Computed values

Task: estimate the r2SCAN+rVV10 result for monoclinic C₃H₆N₄O (space group P2₁/c).
Answer: nearest neighbours (H–O) 0.99 Å, nearest neighbours (C–H) 1.08 Å, nearest neighbours (N–N) 1.29 Å and nearest neighbours (C–N) 1.32 Å

Q: What does DFT (r2SCAN) give for monoclinic Ti₄Nb₂In₃ (space group C2/m)?
A: The electrons per atom (filled shells, In 5p) is 2.5 and the band centre from the Fermi level (filled shells, In 5p) is -2.53 eV.

Q: What does hybrid DFT (HSE06) give for monoclinic Re₂OCl₈ (space group C2/m)?
A: The theoretical band gap is 1.2 eV.

Q: What does DFT (r2SCAN) give for tetragonal Ba₂ZnGa₃Al₄ (space group P-4m2)?
A: The shear modulus is 34.5 GPa, the Young's modulus is 85.6 GPa, the Poisson ratio is 0.24, the density is 4.85 g/cm³, the hydrostatic bulk modulus is 55.2 GPa and the universal anisotropy index is 0.13.